| compound | symmetry | case | theory | remark | surface energy γ [J/m^2] |
|---|---|---|---|---|---|
| cesium lanthanum praseodymium oxide Cs₂₄LaPr₇O₂₄ | No. 8 | (112̄) surface plane | DFT (r2SCAN) | perhaps lowered by a distortion | 0.22 |
| chromium nickel antimonide CrNi₃Sb₄ | No. 164 | (011̄3) surface plane | DFT (r2SCAN) | - | 0.92 |
| calcium tin germanide Ca₂SnGe₂ | No. 127 | (301) surface plane | DFT (r2SCAN) | - | 0.70 |
| intermetallic Sm₂ErGa₂ (111) | No. 127 | - | DFT (r2SCAN) | - | 1.26 |
| intermetallic TaRu₂Pt (212) | No. 123 | - | DFT (r2SCAN) | - | 2.88 |
| intermetallic CaMg₃Cu (001) | No. 62 | - | DFT (r2SCAN) | - | 0.84 |
| Y4Ga2O9 | P21/c | (001) surface | DFT (r2SCAN) | - | 1.32 |
| Nb4CoSi | P4/mcc | (110) surface, no spin | DFT (PBEsol) | - | 2.83 |